HSE06 predicts that IrSbTe (P2$_1$3, #198) has a theoretical VBM–CBM gap of 1.26 eV.